Simulation summary

monoclinic Mg2AuZn6 (C2/m)
functional: DFT-r2SCAN
resistivity times mean free path along worst axis: 15.8 ×10⁻¹⁶ Ω m²

YAgCl4 (P2/m)
functional: DFT-HSE06
calculated least direct gap: 4.04 eV
calculated band gap with spin-orbit coupling: 4.02 eV